Computed values

* γ-InSe (R3m) with Si on 6.25% of the In sites (1.1×10²¹ cm⁻³), bulk layered crystal, periodic array of neutral dopants, site beside 3 Se and 1 In (in its layer's upper half, along z), at the undoped r2SCAN+rVV10 lattice, site symmetry 3m, no spin-orbit coupling: r²SCAN on r²SCAN+rVV10 geometries (remark: not checked against measurements; another form is close in energy, and other methods may prefer it) conduction band edge shift ΔEc on doping (lowest split level) -0.339 eV, fraction of conduction-band-edge spectral weight in the lowest of the split levels 67 %, E(2nd-lowest split CBM level, doped) − E_CBM(undoped) 0.383 eV, spectral weight of the second-lowest level of the split conduction band edge 28 %
* ZnSe (F-43m) with Ga on 6.25% of the Zn sites (1.4×10²¹ cm⁻³), periodic array of neutral dopants, at the undoped r2SCAN lattice, no spin-orbit coupling: DFT-r2SCAN (remark: not checked against measurements; its carriers are neither clearly free nor bound; the conduction band edge is ill-defined) energy shift upon doping of the lowest majority-spin level of the split conduction band minimum -0.370 eV, spectral weight of the lowest level arising from conduction-band-edge splitting in the majority-spin channel 80 %, shift ΔE of the second-lowest CBM-derived majority-spin level upon doping 0.812 eV, majority-spin weight of the second-lowest level split from the CBM 19 %
* hexagonal WSe₂ (2H, P63/mmc) with 6.25% O occupancy of the Se site (2.0×10²¹ O atoms/cm³), bulk layered crystal, periodic array of neutral dopants, at the undoped r2SCAN+rVV10 lattice, no spin-orbit coupling: LAK on r²SCAN+rVV10 geometries (remark: not checked against measurements) conduction band edge shift ΔEc on doping (lowest split level) -0.065 eV, fraction of conduction-band-edge spectral weight in the lowest of the split levels 8 %, E(2nd-lowest split CBM level, doped) − E_CBM(undoped) 0.074 eV, spectral weight of the second-lowest level of the split conduction band edge 51 %, energy change from undoped to doped crystal for the third-lowest sublevel of the conduction band minimum 0.154 eV, weight of the third-lowest level split from the CBM 14 %
* HfS2 (P-3m1) with Cl on 1.04% of the S sites (3.1×10²⁰ cm⁻³), bulk layered crystal, periodic array of neutral dopants, at the undoped r2SCAN+rVV10 lattice, no spin-orbit coupling: TASK on r²SCAN+rVV10 geometries (remark: not checked against measurements) conduction band edge shift ΔEc on doping (lowest split level) -0.036 eV, fraction of conduction-band-edge spectral weight in the lowest of the split levels 80 %, E(2nd-lowest split CBM level, doped) − E_CBM(undoped) 0.095 eV, spectral weight of the second-lowest level of the split conduction band edge 19 %
* In₂O₃:Se (Ia-3, [Se] = 9.5×10²⁰ cm⁻³, 3.12% of In sites), periodic array of neutral dopants, site beside 6 O, at the undoped r2SCAN lattice, site symmetry 1, no spin-orbit coupling: HSE06 on r²SCAN geometries (remark: not checked against measurements; another form is close in energy, and other methods may prefer it) conduction band edge shift ΔEc on doping (lowest split level) -2.200 eV, fraction of conduction-band-edge spectral weight in the lowest of the split levels 10 %, E(2nd-lowest split CBM level, doped) − E_CBM(undoped) 0.057 eV, spectral weight of the second-lowest level of the split conduction band edge 85 %
* 4H-SiC (P63mc) with V on 6.25% of the Si sites (3.0×10²¹ cm⁻³), periodic array of neutral dopants, site beside 4 C (quasi-cubic), at the undoped r2SCAN lattice, no spin-orbit coupling: LAK on r²SCAN geometries (remark: not checked against measurements) spin-down (minority) shift on doping of the lowest branch of the split conduction band edge -0.167 eV, spectral weight of the lowest level of the split conduction band edge (minority spin) 19 %, shift of the second-lowest minority-spin CBM-derived level upon doping -0.112 eV, spectral weight of the second-lowest CBM-derived level (minority spin) 51 %, ΔE on doping of the third-lowest level into which the CB edge splits, minority spin 0.250 eV, share of spectral weight in the third-lowest sublevel of the split CBM, minority spin 12 %
* cubic SrTiO₃ (Pm-3m) doped with Ce on 3.7% of the Ti sites (6.2×10²⁰ cm⁻³), periodic array of neutral dopants, at the undoped r2SCAN lattice, no spin-orbit coupling: LAK on r²SCAN geometries (remark: not checked against measurements; forms that distort the whole host were lower) conduction band edge shift ΔEc on doping (lowest split level) 0.027 eV, fraction of conduction-band-edge spectral weight in the lowest of the split levels 82 %, E(2nd-lowest split CBM level, doped) − E_CBM(undoped) 0.340 eV, spectral weight of the second-lowest level of the split conduction band edge 15 %
* SiGe (F-43m) with Mn on 6.25% of the Ge sites (1.5×10²¹ cm⁻³), ordered alloy, periodic array of neutral dopants, at the undoped r2SCAN lattice, no spin-orbit coupling: DFT-r2SCAN (remark: not checked against measurements; its carriers are neither clearly free nor bound) spin-down (minority) shift on doping of the lowest branch of the split conduction band edge -0.138 eV, spectral weight of the lowest level of the split conduction band edge (minority spin) 68 %, shift of the second-lowest minority-spin CBM-derived level upon doping 0.659 eV, spectral weight of the second-lowest CBM-derived level (minority spin) 17 %